1. cerussite (PbCO3) (Pnma), species: CO2: r2SCAN+rVV10 CO2 release energy 1.18 eV per molecule, mass loss as CO2 in the first decomposition step 8.2 %